We ran r²SCAN+rVV10 on w-AlN:In with In at 8.33% of cation sites, located in every other (0001) cation plane (zero stress, Al44In4N48 supercell, homogeneous polarization switching via the layered hexagonal phase) and found that its mean travel of the anions relative to the cations is 1.200 Å and its effective charge of an anion over its travel is -2.97 e. When polar orthorhombic (Pca21) Hf0.5Zr0.5O2 with Ga on 6.25% of the cation sites and F on 3.12% of the anion sites (stress-free, one quasi-random Hf15Zr15Ga2O62F2 cell, uniform polarization reversal through the tetragonal structure) is calculated with r²SCAN+rVV10 (remark: the tetragonal structure is distorted), the mean travel of the anions relative to the cations is 0.511 Å and the effective charge of an anion over its travel is -1.88 e. When polar orthorhombic (Pca21) Hf0.5Zr0.5O2 with Sc on 12.5% of the cation sites and compensating vacancies on 3.12% of the O sites (stress-free, one quasi-random Hf14Zr14Sc4O62 cell, uniform polarization reversal through the tetragonal structure) is calculated with r²SCAN+rVV10, the mean travel of the anions relative to the cations is 0.457 Å and the effective charge of an anion over its travel is -1.96 e. We ran r²SCAN+rVV10 on polar orthorhombic (Pca21) HfO2 ((001) film at +3% biaxial strain, uniform polarization reversal with oxygen crossing the cation planes, through Pbcm) and found that its mean travel of the anions relative to the cations is 0.748 Å and its effective charge of an anion over its travel is -2.13 e.